{"compound": "o-HfO2", "space_group": "Pca2_1", "system": "La-on-Hf substitution (La_Hf), charge 0, spin 1/2, about C1 symmetry, nucleus: O with 3 Hf at 2.04 to 2.14 Å, 4.55 Å from the atom with the most spin", "method": "HSE06", "remark": "a lower, rearranged state exists; the electron may be partly the host's own", "¹⁷O Fermi contact term [MHz]": -2.68, "electron–nuclear dipolar coupling constant T for ¹⁷O (A∥ = A_iso + 2T) [MHz]": -3.25, "electric quadrupole interaction constant eQV_zz/h of O-17 [MHz]": 1.58, "η": 0.62, "Voronoi spin population of the atom [electrons]": 0.018, "net p-electron spin within the atom's projector augmented-wave sphere [electrons]": 0.016}